DFT results

Calculations on the (100) surface of Ta3Zn2N (P4132) (ending in half a plane of TaN over Zn) with r²SCAN yield a work function of 4.12 eV. With r²SCAN, we obtain for the (0001) surface plane of YAg₂Zn₃ (P6/mmm) (YAg₂-terminated, with 3 Zn beneath) a work function of 4.46 eV.